## In4SSeTe4 (space group Cm, monoclinic), fixed Sb4SSeTe4 cell
HSEsol results
remark: doubtful: the gap is so narrow that the bands may be crossed or inverted
calculated band gap: 0.14 eV